Simulation summary

crystal; symmetry; system; theory; remark; result
Be2GaF7; R-3, rhombohedral; -; DFT-r2SCAN; -; "ρ 2.85 g/cm³; energy above the convex hull of competing phases 9 meV atom⁻¹; cohesion energy 4.91 eV per atom"
InSbSe; Pnma; -; rev-vdW-DF2; -; formation energy from the elements -0.30 eV per atom
MgCdP4; Pc; -; r²SCAN+rVV10; -; net spin moment 0.00 μB/atom
BaRu2Ge2; I4/mmm, tetragonal; spin-orbit: if heavy; isotropic Eliashberg theory in r²SCAN; -; Tc from the isotropic Eliashberg equations using r2SCAN with any SOC correction applied 0.0 K
NaLi2ErO3; P21/c, monoclinic; -; DFT-r2SCAN; 4f moments left out; net spin moment 0.00 μB/atom
NaNbS2; P63/mmc, hexagonal; -; G0W0@r²SCAN; -; "G0W0 Fermi surface complexity factor for electrons 6.3; smallest principal electron effective mass (G₀W₀) 0.47 m_0; G0W0 electron effective mass along the heaviest direction 0.85 m_0; assured Fermi surface complexity factor for electrons from G0W0 6.3; assured electron DOS mass mde from one-shot GW 2.26 m_0"
Sr2Y3N4; R-3m, rhombohedral; spin-orbit: if heavy; phonons alone in r²SCAN, at 300 K; -; "phonon contribution to the electrical resistivity at 300 K at the r2SCAN level, with any spin-orbit coupling (SOC) correction included 7.39 micro-ohm cm; electron MFP at 300 K (r²SCAN, incl. SOC correction if any) 106.0 nm"
InGaAl2Sb4; I-4, tetragonal; (110)-oriented surface; r²SCAN+rVV10; -; surface energy γ 0.68 J/m2